Relaxed structures from a DFT study of Ru substituting for Co at the coincidence interface of B20 CoSi(001) with Ti-terminated TiN(111)

They can include metastable forms and reference structures, such as a clean host or a free molecule. Learned potentials proposed many of the starting structures, and made any amorphous part.

A periodic cell (Co71N45RuSi72Ti60), relaxed in r2SCAN with the first 54 atoms held:
249
Lattice="8.7644 0 0 -4.3822 13.1466 0 -0.7296 0.1152 23.0593" pbc="T T T"
N 1.45 0.997 18.618
N 7.294 0.954 18.637
N 2.917 3.534 18.581
N 0.014 3.611 18.566
N 5.823 3.569 18.634
N -1.472 6.168 18.585
N 1.44 6.208 18.599
N 4.365 6.162 18.616
N 4.38 0.949 18.683
N -2.945 8.817 18.679
N -0.006 8.824 18.674
N 2.901 8.774 18.662
N -1.475 11.44 18.699
N -4.361 11.509 18.673
N 1.457 11.472 18.734
Ti 2.895 5.268 19.647
Ti -1.435 2.768 19.661
Ti -1.472 7.897 19.737
Ti 2.973 10.552 19.706
Ti 0.004 0.122 19.779
Ti 2.877 0.099 19.753
Ti 4.371 2.693 19.843
Ti 1.453 2.789 19.82
Ti 5.835 5.296 19.815
Ti -0.015 5.352 19.8
Ti 4.337 7.865 19.83
Ti -2.953 10.542 19.849
Ti 1.444 7.903 19.906
Ti -0.01 10.596 19.942
Ti 1.472 13.241 19.915
Co -0.924 4.048 21.729
Co 3.558 4.154 21.725
Si 2.731 1.835 21.796
Si -1.687 6.347 21.818
Si 2.69 6.474 21.803
Si 6.923 1.785 21.872
Co -0.784 8.612 21.863
Co 3.519 8.699 21.856
Co -0.718 12.825 21.891
Co 3.406 12.785 21.879
Si -1.666 10.73 22
Si 2.469 10.727 22.034
Si 1.313 4.169 22.196
Si -3.056 12.839 22.184
Si 5.69 4.057 22.405
Si -3.041 8.518 22.393
Co 0.435 1.923 22.494
Co 0.453 6.366 22.608
Co 4.849 6.366 22.59
Si 1.326 8.508 22.609
Co 4.795 1.92 22.721
Co -3.926 10.729 22.677
Si 1.307 12.811 22.71
Co 0.402 10.696 22.89
Co -1.032 5.247 0.844
Co 3.332 5.255 0.803
Co 3.31 0.831 0.852
Co 7.762 0.872 0.942
Si -0.131 3.097 0.876
Si 4.188 3.119 0.887
Si -0.159 7.49 0.948
Si 4.247 7.509 0.933
Co -1.062 9.606 0.973
Co 3.351 9.643 1.014
Si 4.252 11.861 1.021
Si -0.196 11.879 1.052
Si 1.209 0.903 1.693
Si 1.212 5.276 1.669
Si 5.586 5.285 1.666
Si 5.572 0.914 1.776
Co 2.079 3.035 1.758
Co 6.481 3.046 1.778
Co -2.301 7.427 1.807
Co 2.093 7.424 1.811
Si -3.179 9.672 1.771
Si 1.203 9.657 1.862
Co -2.308 11.811 1.872
Co 2.091 11.817 1.904
Co -0.111 3.966 3.035
Co 4.264 3.969 3.028
Si 3.378 1.728 3.114
Si 7.782 1.735 3.135
Si -0.987 6.094 3.099
Si 3.401 6.1 3.093
Co -0.126 8.328 3.115
Co 4.269 8.342 3.107
Co -0.123 12.743 3.14
Co 4.277 12.746 3.132
Si -0.998 10.486 3.195
Si 3.405 10.497 3.21
Si 2.021 3.91 3.896
Si 6.407 3.913 3.903
Co 1.157 1.767 3.992
Co 5.53 1.768 3.993
Co 1.15 6.149 3.968
Co 5.531 6.148 3.966
Si -2.355 8.29 3.961
Si 2.031 8.289 3.971
Si -2.367 12.677 3.99
Si 2.021 12.678 4.006
Co -3.226 10.533 4.052
Co 1.146 10.534 4.061
Co -1.036 5.226 5.239
Co 3.338 5.226 5.228
Co 3.337 0.847 5.282
Co 7.733 0.852 5.286
Si -0.171 3.084 5.292
Si 4.207 3.083 5.274
Si -0.169 7.465 5.332
Si 4.222 7.473 5.323
Co -1.046 9.609 5.325
Co 3.342 9.614 5.326
Si -0.174 11.846 5.383
Si 4.219 11.855 5.381
Si 5.589 0.881 6.146
Co 2.068 3.017 6.141
Co 6.466 3.016 6.146
Si 1.194 5.27 6.092
Si 5.595 5.263 6.082
Si 1.19 0.888 6.159
Co -2.311 7.414 6.188
Co 2.065 7.426 6.179
Si -3.174 9.663 6.195
Si 1.203 9.667 6.201
Co 2.083 11.799 6.247
Co -2.312 11.795 6.253
Co -0.118 3.944 7.413
Co 4.281 3.942 7.381
Si 3.398 6.104 7.438
Si 3.381 1.699 7.501
Si -0.993 6.082 7.519
Co -0.116 8.324 7.482
Co 4.295 8.332 7.481
Co -0.093 12.717 7.5
Co 4.273 12.736 7.515
Si 7.783 1.712 7.584
Si -0.993 10.475 7.612
Si 3.417 10.5 7.608
Si 1.998 3.878 8.229
Co 5.572 1.742 8.339
Si 6.443 3.891 8.264
Co 1.123 6.133 8.319
Co 5.542 6.109 8.292
Si 2.002 8.235 8.345
Co 1.119 1.785 8.428
Si -2.336 8.237 8.367
Co 1.144 10.538 8.445
Si -2.389 12.648 8.394
Si 2.064 12.672 8.406
Co -3.226 10.518 8.485
Co 3.329 5.167 9.467
Co 3.323 0.819 9.616
Si 4.229 3.058 9.623
Co -1.006 5.133 9.667
Co -1.005 9.506 9.733
Co 7.739 0.817 9.85
Si 4.249 7.302 9.818
Ru 3.35 9.508 9.824
Si -0.169 11.833 9.933
Si -0.129 7.346 9.959
Si -0.138 3.028 10.148
Si 4.238 11.778 10.19
Si 1.244 5.104 10.349
Si 5.405 5.114 10.325
Si 5.437 0.941 10.472
Co 2.211 3.045 10.454
Co 6.328 3.068 10.476
Co -2.309 7.145 10.525
Co 2.082 7.204 10.545
Si 1.271 0.912 10.556
Si -3.081 9.396 10.578
Si 1.129 9.565 10.569
Co -2.283 11.746 10.63
Co 1.961 11.881 10.632
Ti 4.393 2.702 12.429
Ti 2.911 5.34 12.416
Ti 2.916 0.1 12.511
Ti -0.029 5.42 12.499
Ti 4.369 8.032 12.468
Ti -1.503 8.074 12.531
Ti 1.416 2.697 12.593
Ti 7.315 2.681 12.588
Ti 1.457 8.035 12.631
Ti -0.022 10.645 12.564
Ti 2.889 10.597 12.582
Ti -4.387 13.157 12.551
Ti 5.895 5.393 12.654
Ti -2.954 10.671 12.71
Ti 1.49 13.178 12.706
N 4.383 4.465 13.631
N -0.012 1.797 13.738
N 2.923 1.843 13.668
N 5.836 1.84 13.723
N -1.441 4.437 13.679
N 1.451 4.5 13.657
N -0.021 7.13 13.687
N 2.924 7.113 13.696
N 5.828 7.167 13.705
N -1.485 9.774 13.749
N -0.016 12.377 13.731
N 4.355 9.73 13.759
N 1.447 9.769 13.785
N 2.93 12.33 13.797
N -2.922 12.404 13.778
Ti 1.458 0.967 14.933
Ti 4.366 0.973 14.944
Ti -0.015 3.609 14.919
Ti 2.935 3.607 14.85
Ti 5.83 3.575 14.888
Ti -1.465 6.221 14.9
Ti 1.459 6.215 14.871
Ti 4.358 6.214 14.876
Ti -0.024 8.866 14.947
Ti 7.312 0.956 14.959
Ti 2.917 8.848 14.95
Ti -2.936 8.852 14.951
Ti -1.445 11.497 14.964
Ti 1.438 11.467 14.973
Ti 4.357 11.492 14.998
N 4.373 2.713 16.148
N 2.917 5.341 16.126
N 5.829 5.346 16.144
N -0.007 5.354 16.144
N -0.003 0.083 16.204
N 1.467 2.722 16.152
N 7.291 2.715 16.157
N -1.475 7.967 16.184
N 1.444 7.973 16.187
N 4.369 7.964 16.177
N -2.926 10.596 16.223
N -0.014 10.595 16.23
N 2.908 10.584 16.219
N -1.456 13.225 16.201
N 1.442 13.223 16.215
Ti 0.008 1.83 17.405
Ti 2.916 1.834 17.416
Ti 5.825 1.821 17.421
Ti 1.443 4.448 17.354
Ti 4.392 4.444 17.398
Ti -1.481 4.473 17.401
Ti -0.003 7.087 17.417
Ti 2.906 7.093 17.418
Ti 5.818 7.081 17.424
Ti -2.932 12.331 17.432
Ti -1.468 9.727 17.485
Ti 1.436 9.721 17.486
Ti 4.374 9.711 17.472
Ti 0.005 12.334 17.508
Ti 2.905 12.36 17.474

A periodic cell (Co71N45RuSi72Ti60), relaxed in r2SCAN with the first 54 atoms held:
249
Lattice="8.7644 0 0 -4.3822 13.1466 0 -0.7296 0.1152 23.0593" pbc="T T T"
N 1.45 0.997 18.618
N 7.294 0.954 18.637
N 2.917 3.534 18.581
N 0.014 3.611 18.566
N 5.823 3.569 18.634
N -1.472 6.168 18.585
N 1.44 6.208 18.599
N 4.365 6.162 18.616
N 4.38 0.949 18.683
N -2.945 8.817 18.679
N -0.006 8.824 18.674
N 2.901 8.774 18.662
N -1.475 11.44 18.699
N -4.361 11.509 18.673
N 1.457 11.472 18.734
Ti 2.895 5.268 19.647
Ti -1.435 2.768 19.661
Ti -1.472 7.897 19.737
Ti 2.973 10.552 19.706
Ti 0.004 0.122 19.779
Ti 2.877 0.099 19.753
Ti 4.371 2.693 19.843
Ti 1.453 2.789 19.82
Ti 5.835 5.296 19.815
Ti -0.015 5.352 19.8
Ti 4.337 7.865 19.83
Ti -2.953 10.542 19.849
Ti 1.444 7.903 19.906
Ti -0.01 10.596 19.942
Ti 1.472 13.241 19.915
Co -0.924 4.048 21.729
Co 3.558 4.154 21.725
Si 2.731 1.835 21.796
Si -1.687 6.347 21.818
Si 2.69 6.474 21.803
Si 6.923 1.785 21.872
Co -0.784 8.612 21.863
Co 3.519 8.699 21.856
Co -0.718 12.825 21.891
Co 3.406 12.785 21.879
Si -1.666 10.73 22
Si 2.469 10.727 22.034
Si 1.313 4.169 22.196
Si -3.056 12.839 22.184
Si 5.69 4.057 22.405
Si -3.041 8.518 22.393
Co 0.435 1.923 22.494
Co 0.453 6.366 22.608
Co 4.849 6.366 22.59
Si 1.326 8.508 22.609
Co 4.795 1.92 22.721
Co -3.926 10.729 22.677
Si 1.307 12.811 22.71
Co 0.402 10.696 22.89
Co -1.031 5.251 0.844
Co 3.333 5.258 0.803
Co 3.311 0.836 0.852
Co 7.763 0.876 0.942
Si -0.129 3.101 0.877
Si 4.189 3.124 0.887
Si -0.158 7.494 0.947
Si 4.248 7.513 0.931
Co -1.061 9.611 0.973
Co 3.351 9.647 1.013
Si 4.254 11.867 1.021
Si -0.195 11.884 1.051
Si 1.211 0.912 1.693
Si 1.214 5.283 1.669
Si 5.588 5.291 1.666
Si 5.575 0.923 1.776
Co 2.081 3.043 1.759
Co 6.482 3.054 1.778
Co -2.3 7.433 1.804
Co 2.093 7.43 1.809
Si -3.177 9.68 1.769
Si 1.204 9.664 1.861
Co -2.307 11.821 1.87
Co 2.092 11.826 1.902
Co -0.108 3.976 3.036
Co 4.267 3.979 3.028
Si 3.382 1.74 3.115
Si 7.786 1.747 3.135
Si -0.984 6.104 3.098
Si 3.403 6.108 3.091
Co -0.124 8.337 3.112
Co 4.272 8.35 3.103
Co -0.122 12.757 3.137
Co 4.279 12.757 3.13
Si -0.996 10.498 3.192
Si 3.407 10.508 3.203
Si 2.024 3.925 3.897
Si 6.411 3.927 3.905
Co 1.161 1.785 3.991
Co 5.533 1.784 3.995
Co 1.152 6.161 3.966
Co 5.535 6.159 3.963
Si -2.35 8.301 3.956
Si 2.031 8.298 3.964
Co -3.227 10.546 4.043
Si -2.365 12.693 3.989
Si 2.024 12.695 4.002
Co 1.147 10.55 4.055
Co -1.031 5.242 5.24
Co 3.34 5.24 5.227
Co 3.342 0.869 5.286
Co 7.73 0.872 5.285
Si -0.168 3.102 5.296
Si 4.212 3.101 5.279
Si -0.162 7.482 5.334
Si 4.225 7.483 5.316
Co -1.04 9.626 5.318
Co 3.337 9.622 5.313
Si -0.167 11.869 5.381
Si 4.218 11.868 5.376
Si 1.198 5.293 6.097
Si 5.601 5.283 6.084
Si 1.196 0.921 6.157
Si 5.596 0.907 6.152
Co 2.072 3.043 6.15
Co 6.47 3.038 6.155
Co -2.302 7.432 6.183
Co 2.067 7.447 6.179
Si -3.175 9.67 6.168
Si 1.2 9.681 6.189
Co -2.297 11.831 6.237
Co 2.076 11.82 6.238
Co -0.112 3.969 7.418
Co 4.286 3.969 7.387
Si 3.397 6.123 7.434
Si 3.393 1.736 7.509
Si -0.982 6.107 7.52
Co 4.263 8.337 7.469
Co -0.105 8.352 7.489
Co -0.081 12.754 7.506
Co 4.26 12.785 7.474
Si 7.784 1.74 7.603
Si -0.958 10.505 7.613
Si 3.347 10.483 7.597
Si 2 3.912 8.242
Si 6.45 3.924 8.272
Co 5.548 6.138 8.287
Co 1.131 6.177 8.326
Co 1.121 1.819 8.445
Co 5.577 1.775 8.353
Si -2.312 8.252 8.367
Si 2.028 8.293 8.358
Co 1.164 10.543 8.448
Si -2.368 12.736 8.371
Si 2.077 12.694 8.418
Ru -3.265 10.562 8.516
Co 3.329 5.208 9.471
Co 3.341 0.86 9.635
Si 4.231 3.098 9.642
Co -0.996 5.17 9.674
Si 4.25 7.381 9.762
Co -0.973 9.528 9.798
Co 3.363 9.499 9.796
Co 7.741 0.838 9.886
Si -0.156 11.856 9.934
Si -0.112 7.38 9.985
Si -0.133 3.064 10.176
Si 5.398 5.165 10.326
Si 4.225 11.712 10.314
Si 1.257 5.166 10.357
Si 5.46 0.977 10.485
Co 2.209 3.084 10.471
Co 6.33 3.119 10.483
Co -2.312 7.176 10.522
Co 2.133 7.284 10.515
Si 1.232 9.574 10.548
Si 1.275 0.931 10.566
Si -3.122 9.377 10.601
Co 1.975 11.88 10.64
Co -2.255 11.786 10.679
Ti 4.391 2.69 12.441
Ti 2.907 5.331 12.424
Ti 2.914 0.094 12.528
Ti -0.035 5.399 12.502
Ti 4.361 8.02 12.468
Ti -1.506 8.064 12.541
Ti -0.013 10.629 12.543
Ti 1.417 2.686 12.605
Ti 7.311 2.667 12.589
Ti 1.449 8.033 12.629
Ti 2.902 10.577 12.575
Ti -4.387 13.153 12.558
Ti 5.894 5.378 12.658
Ti -2.948 10.666 12.71
Ti 1.491 13.164 12.706
N 4.381 4.457 13.632
N -0.013 1.792 13.747
N 2.923 1.838 13.679
N 5.835 1.83 13.728
N -1.443 4.426 13.686
N 1.447 4.49 13.663
N -0.026 7.115 13.688
N 2.915 7.101 13.689
N 5.824 7.155 13.707
N -1.479 9.767 13.747
N -0.016 12.36 13.729
N 4.357 9.721 13.766
N 1.447 9.762 13.786
N 2.931 12.316 13.798
N -2.924 12.397 13.786
Ti 1.458 0.962 14.942
Ti 4.367 0.968 14.948
Ti -0.018 3.605 14.924
Ti 2.935 3.6 14.856
Ti 5.828 3.567 14.89
Ti -1.47 6.214 14.905
Ti 1.457 6.209 14.872
Ti 4.356 6.211 14.877
Ti -2.937 8.844 14.949
Ti 2.913 8.838 14.949
Ti -0.025 8.857 14.944
Ti 7.31 0.949 14.963
Ti -1.444 11.487 14.964
Ti 1.437 11.458 14.971
Ti 4.358 11.485 15.002
N 2.915 5.339 16.128
N 5.827 5.342 16.146
N -0.008 5.35 16.147
N 1.466 2.718 16.156
N 4.372 2.709 16.151
N 7.29 2.71 16.16
N -1.476 7.964 16.185
N 1.443 7.97 16.188
N 4.368 7.96 16.178
N -2.925 10.591 16.224
N -0.013 10.589 16.23
N 2.908 10.579 16.219
N -4.387 13.224 16.206
N -1.455 13.219 16.203
N 1.442 13.215 16.215
Ti 0.008 1.827 17.406
Ti 2.916 1.833 17.418
Ti 5.824 1.817 17.421
Ti 1.443 4.446 17.356
Ti 4.392 4.443 17.399
Ti -1.482 4.471 17.403
Ti -0.003 7.085 17.416
Ti 2.905 7.091 17.418
Ti 5.817 7.079 17.426
Ti -2.931 12.329 17.432
Ti -1.468 9.726 17.486
Ti 1.436 9.719 17.487
Ti 4.374 9.709 17.471
Ti 0.005 12.332 17.508
Ti 2.905 12.358 17.474

A periodic cell (Co71N45RuSi72Ti60), relaxed in r2SCAN with the first 54 atoms held:
249
Lattice="8.7644 0 0 -4.3822 13.1466 0 -0.7296 0.1152 23.0593" pbc="T T T"
N 1.45 0.997 18.618
N 7.294 0.954 18.637
N 2.917 3.534 18.581
N 0.014 3.611 18.566
N 5.823 3.569 18.634
N -1.472 6.168 18.585
N 1.44 6.208 18.599
N 4.365 6.162 18.616
N 4.38 0.949 18.683
N -2.945 8.817 18.679
N -0.006 8.824 18.674
N 2.901 8.774 18.662
N -1.475 11.44 18.699
N -4.361 11.509 18.673
N 1.457 11.472 18.734
Ti 2.895 5.268 19.647
Ti -1.435 2.768 19.661
Ti -1.472 7.897 19.737
Ti 2.973 10.552 19.706
Ti 0.004 0.122 19.779
Ti 2.877 0.099 19.753
Ti 4.371 2.693 19.843
Ti 1.453 2.789 19.82
Ti 5.835 5.296 19.815
Ti -0.015 5.352 19.8
Ti 4.337 7.865 19.83
Ti -2.953 10.542 19.849
Ti 1.444 7.903 19.906
Ti -0.01 10.596 19.942
Ti 1.472 13.241 19.915
Co -0.924 4.048 21.729
Co 3.558 4.154 21.725
Si 2.731 1.835 21.796
Si -1.687 6.347 21.818
Si 2.69 6.474 21.803
Si 6.923 1.785 21.872
Co -0.784 8.612 21.863
Co 3.519 8.699 21.856
Co -0.718 12.825 21.891
Co 3.406 12.785 21.879
Si -1.666 10.73 22
Si 2.469 10.727 22.034
Si 1.313 4.169 22.196
Si -3.056 12.839 22.184
Si 5.69 4.057 22.405
Si -3.041 8.518 22.393
Co 0.435 1.923 22.494
Co 0.453 6.366 22.608
Co 4.849 6.366 22.59
Si 1.326 8.508 22.609
Co 4.795 1.92 22.721
Co -3.926 10.729 22.677
Si 1.307 12.811 22.71
Co 0.402 10.696 22.89
Co -1.024 5.261 0.844
Co 3.339 5.268 0.803
Co 3.316 0.847 0.855
Co 7.768 0.885 0.943
Si -0.122 3.112 0.878
Si 4.196 3.134 0.888
Si -0.15 7.507 0.947
Si 4.256 7.527 0.93
Co -1.055 9.623 0.975
Co 3.358 9.659 1.014
Si 4.262 11.88 1.022
Si -0.187 11.896 1.052
Si 1.218 0.931 1.695
Si 1.223 5.301 1.67
Si 5.597 5.309 1.665
Si 5.584 0.94 1.779
Co 2.088 3.061 1.762
Co 6.489 3.071 1.779
Co -2.293 7.455 1.803
Co 2.102 7.451 1.809
Si -3.168 9.702 1.77
Si 1.215 9.686 1.864
Co -2.3 11.842 1.873
Co 2.1 11.847 1.905
Co -0.097 3.999 3.035
Co 4.278 4.003 3.026
Si 3.393 1.766 3.118
Si 7.798 1.773 3.137
Si -0.971 6.131 3.092
Si 3.416 6.135 3.086
Co -0.112 8.365 3.109
Co 4.285 8.38 3.1
Co -0.11 12.782 3.14
Co 4.292 12.785 3.133
Si -0.982 10.527 3.191
Si 3.423 10.538 3.204
Si 2.037 3.956 3.898
Si 6.425 3.959 3.903
Co 1.172 1.815 3.998
Co 5.545 1.816 3.996
Co 1.165 6.198 3.96
Co 5.547 6.195 3.955
Si -2.335 8.341 3.954
Si 2.05 8.338 3.963
Co -3.209 10.586 4.047
Si -2.349 12.729 3.993
Si 2.04 12.729 4.007
Co 1.163 10.588 4.055
Co -1.014 5.285 5.234
Co 3.357 5.284 5.221
Co 3.355 0.907 5.293
Co 7.755 0.907 5.294
Si -0.15 3.142 5.298
Si 4.228 3.144 5.28
Si -0.142 7.529 5.326
Si 4.248 7.535 5.311
Co -1.021 9.673 5.322
Co 3.364 9.674 5.318
Si -0.153 11.909 5.386
Si 4.241 11.913 5.386
Si 1.219 5.343 6.088
Si 5.619 5.335 6.073
Si 1.216 0.959 6.177
Si 5.615 0.955 6.152
Co 2.089 3.089 6.157
Co 6.487 3.087 6.152
Co -2.283 7.491 6.173
Co 2.089 7.505 6.17
Si -3.145 9.732 6.186
Si 1.228 9.739 6.191
Co -2.289 11.861 6.263
Co 2.103 11.865 6.254
Co -0.091 4.033 7.407
Co 4.308 4.032 7.38
Si 3.421 6.184 7.414
Si 3.427 1.797 7.503
Si -0.959 6.171 7.501
Co -0.082 8.414 7.477
Co 4.31 8.418 7.464
Co -4.464 12.802 7.525
Co -0.045 12.793 7.5
Si 7.812 1.793 7.581
Si -0.949 10.56 7.626
Si 3.433 10.565 7.612
Si 2.02 3.98 8.246
Co 5.608 1.851 8.35
Si 6.471 3.998 8.261
Co 5.568 6.216 8.261
Co 1.159 6.253 8.3
Si -2.293 8.339 8.346
Si 2.063 8.363 8.332
Co 1.126 1.896 8.445
Si -2.375 12.697 8.408
Si 2.083 12.746 8.42
Co -3.207 10.573 8.475
Co 1.194 10.603 8.456
Co 3.349 5.297 9.457
Co -0.976 5.268 9.65
Ru 3.395 0.903 9.727
Si 4.258 3.21 9.671
Si 4.28 7.477 9.717
Co 3.409 9.605 9.727
Co 7.802 0.89 9.809
Co -0.953 9.595 9.758
Si -0.088 7.463 9.939
Si -0.081 11.857 10.043
Si 4.287 11.79 10.127
Si -0.114 3.164 10.17
Si 1.273 5.296 10.342
Si 5.421 5.283 10.307
Si 5.651 1.079 10.517
Co 2.188 3.217 10.501
Co 6.375 3.254 10.477
Co -2.294 7.276 10.489
Co 2.18 7.373 10.478
Si -3.125 9.48 10.55
Si 1.279 9.603 10.54
Si 1.233 1.006 10.598
Co 2.089 11.895 10.649
Co -2.267 11.732 10.661
Ti 2.903 5.316 12.425
Ti 4.368 8.011 12.44
Ti 4.388 2.652 12.45
Ti -0.045 5.329 12.494
Ti -1.507 8.042 12.536
Ti -0.015 10.609 12.544
Ti -4.412 13.123 12.534
Ti 7.295 2.613 12.568
Ti 1.416 2.661 12.622
Ti 1.439 8.016 12.615
Ti 2.906 10.563 12.575
Ti -1.506 13.199 12.556
Ti 5.894 5.35 12.652
Ti -2.953 10.644 12.723
Ti 1.465 13.129 12.706
N 4.377 4.438 13.62
N -0.023 1.768 13.748
N 2.914 1.813 13.686
N 5.824 1.802 13.738
N -1.451 4.392 13.684
N 1.442 4.469 13.664
N -0.031 7.079 13.668
N 2.911 7.085 13.669
N 5.821 7.132 13.694
N -1.484 9.746 13.747
N -0.034 12.334 13.742
N 1.448 9.743 13.781
N 4.354 9.698 13.764
N 2.913 12.297 13.803
N -2.943 12.376 13.79
Ti 1.447 0.942 14.946
Ti 4.356 0.948 14.947
Ti 5.82 3.549 14.885
Ti -0.029 3.591 14.924
Ti 2.932 3.582 14.858
Ti -1.473 6.203 14.902
Ti 1.452 6.191 14.862
Ti 4.352 6.198 14.871
Ti -2.942 8.823 14.944
Ti -0.027 8.834 14.937
Ti 2.912 8.818 14.938
Ti 7.298 0.93 14.958
Ti 1.428 11.436 14.975
Ti -1.453 11.466 14.972
Ti 4.354 11.471 14.998
N -0.011 5.34 16.144
N 2.912 5.33 16.125
N 5.824 5.329 16.142
N 1.462 2.708 16.157
N 4.37 2.697 16.151
N 7.286 2.696 16.159
N 4.366 7.947 16.174
N -1.478 7.953 16.181
N 1.44 7.958 16.182
N -2.932 10.578 16.226
N -0.017 10.574 16.23
N 2.903 10.566 16.217
N -4.394 13.214 16.208
N -1.462 13.207 16.207
N 1.437 13.204 16.218
Ti 0.006 1.822 17.408
Ti 2.914 1.829 17.42
Ti 5.823 1.813 17.423
Ti 1.442 4.442 17.354
Ti 4.389 4.44 17.399
Ti -1.483 4.466 17.402
Ti -0.005 7.077 17.414
Ti 2.903 7.086 17.415
Ti 5.816 7.072 17.422
Ti -2.933 12.323 17.435
Ti -1.468 9.72 17.484
Ti 1.435 9.714 17.486
Ti 4.372 9.703 17.469
Ti 0.003 12.327 17.51
Ti 2.904 12.353 17.475
